First-principles data

According to r2SCAN+rVV10, a slab model of the tetragonal ZrO2 (101) surface (P42/nmc, free-standing, 6 cation layers) (indexed on a 3.6 × 3.6 × 5.2 Å cell, with 2 H2O taken up on each face, doped with 2 Y for Zr and 1 O vacancy per 45 Å² cell, dopants in the second cation layer) (remark: not checked against measurements; includes a lasting rearrangement of the host) has a solution energy relative to bixbyite Y2O3 and monoclinic ZrO2 of -0.275 eV per Y.